DFT results

Task: estimate the r2SCAN result for the (001) face of Mn13 Ta14 Zr3 [P4/mmm] (spin polarization neglected).
Answer: surface energy σ 1.5 J/m^2